Crystal	Space group	Method	Result
MgPt₅Zn₂	I4/mmm	DFT-r2SCAN	electron occupation of the 5d subshell per platinum atom 9.2; occupied Pt 5d band centre relative to EF -3.21 eV; electron occupation of the 3d subshell per zinc atom 10; occupied Zn 3d band centre relative to EF -7.39 eV
Mg2Rh5GeP2	P4/mbm	DFT-r2SCAN	electron occupation of the 4d subshell per rhodium atom 8.4; occupied Rh 4d band centre relative to EF -3.29 eV; electron occupation of the 4s subshell per germanium atom 1.4; occupied Ge 4s band centre relative to EF -9.74 eV; electron occupation of the 4p subshell per germanium atom 2.9; occupied Ge 4p band centre relative to EF -4.07 eV
C₁₀H₁₃N₃O₃	P2₁	r²SCAN+rVV10	electron occupation of the 2p subshell per nitrogen atom 2.9; DOS-weighted average of E − E_VBM over occupied N 2p states -6.37 eV
Ti₅V(PO₄)₆	P1	r²SCAN+U	electron occupation of the 2p subshell per oxygen atom 5.0; DOS-weighted average of E − E_VBM over occupied O 2p states -5.62 eV
BaSr₂Sn₃O₉	C2	DFT-r2SCAN	electron occupation of the 5p subshell per barium atom 5.9; DOS-weighted average of E − E_VBM over occupied Ba 5p states -10.00 eV; electron occupation of the 5s subshell per tin atom 0.6; DOS-weighted average of E − E_VBM over occupied Sn 5s states -6.58 eV; electron occupation of the 5p subshell per tin atom 0.9; DOS-weighted average of E − E_VBM over occupied Sn 5p states -3.74 eV
CrMo₂Te₆	C2/m	r²SCAN+rVV10	electron occupation of the 5p subshell per tellurium atom 4.2; occupied Te 5p band centre relative to EF -3.02 eV
C₁₉H₁₆ClNO₂	P1̄	r²SCAN+rVV10	electron occupation of the 2p subshell per carbon atom 2.8; DOS-weighted average of E − E_VBM over occupied C 2p states -4.66 eV; electron occupation of the 1s subshell per hydrogen atom 0.7; DOS-weighted average of E − E_VBM over occupied H 1s states -5.19 eV; electron occupation of the 2p subshell per oxygen atom 4.5; DOS-weighted average of E − E_VBM over occupied O 2p states -3.98 eV
AuScSnSe3	Pnma	r²SCAN+rVV10	electron occupation of the 5d subshell per gold atom 9.5; DOS-weighted average of E − E_VBM over occupied Au 5d states -4.48 eV; electron occupation of the 3d subshell per scandium atom 1.6; electron occupation of the 5s subshell per tin atom 1.8; DOS-weighted average of E − E_VBM over occupied Sn 5s states -6.40 eV; electron occupation of the 5p subshell per tin atom 1.9
CsRbHfO₃	C2/c	DFT-r2SCAN	electron occupation of the 2p subshell per oxygen atom 5.1; DOS-weighted average of E − E_VBM over occupied O 2p states -1.28 eV
CdMnH2F8	C2/m	r²SCAN+U+rVV10	electron occupation of the 2p subshell per fluorine atom 5.6; DOS-weighted average of E − E_VBM over occupied F 2p states -2.34 eV
RbGeF₅	P4/mmm	DFT-r2SCAN	electron occupation of the 4p subshell per rubidium atom 6.0; DOS-weighted average of E − E_VBM over occupied Rb 4p states -6.41 eV; electron occupation of the 4s subshell per germanium atom 0.5; DOS-weighted average of E − E_VBM over occupied Ge 4s states -6.91 eV; electron occupation of the 4p subshell per germanium atom 0.7; DOS-weighted average of E − E_VBM over occupied Ge 4p states -3.98 eV
RbLiGaI₃	P2₁/m	r²SCAN+rVV10	electron occupation of the 4p subshell per rubidium atom 6.0; DOS-weighted average of E − E_VBM over occupied Rb 4p states -10.71 eV; electron occupation of the 4s subshell per gallium atom 2.0; DOS-weighted average of E − E_VBM over occupied Ga 4s states -3.23 eV; electron occupation of the 4p subshell per gallium atom 1.1; electron occupation of the 5p subshell per iodine atom 5.5
BaLaZn₂	P4/mmm	DFT-r2SCAN	electron occupation of the 5p subshell per barium atom 6.0; occupied Ba 5p band centre relative to EF -14.18 eV; electron occupation of the 5d subshell per lanthanum atom 2.9; occupied La 5d band centre relative to EF -1.54 eV; electron occupation of the 4f subshell per lanthanum atom 0.2; occupied La 4f band centre relative to EF -0.84 eV
K₂CdZnF₆	Fm3̄m	DFT-r2SCAN	electron occupation of the 2p subshell per fluorine atom 5.8; DOS-weighted average of E − E_VBM over occupied F 2p states -2.57 eV
Ba4Ga6O12S	I-43m	DFT-r2SCAN	electron occupation of the 2p subshell per oxygen atom 5.1; DOS-weighted average of E − E_VBM over occupied O 2p states -2.49 eV; electron occupation of the 3p subshell per sulfur atom 5.4; DOS-weighted average of E − E_VBM over occupied S 3p states -0.04 eV
BaZnTe₂O₇	Ama2	DFT-r2SCAN	electron occupation of the 5p subshell per barium atom 5.9; DOS-weighted average of E − E_VBM over occupied Ba 5p states -10.51 eV; electron occupation of the 3d subshell per zinc atom 9.9; DOS-weighted average of E − E_VBM over occupied Zn 3d states -4.29 eV; electron occupation of the 5s subshell per tellurium atom 1.0; DOS-weighted average of E − E_VBM over occupied Te 5s states -9.11 eV